With r²SCAN, we obtain for the (11-20) surface of SrSnO3 [R-3c] (8.6 Å film) an EA of 4.44 eV.

Calculations on the (0001) surface of Ir [P63/mmc] (6.6 Å film) with r2SCAN+SOC yield a density of electronic states g(E) within roughly 0.2 eV on either side of the Fermi level of 1.564 states/eV per atom.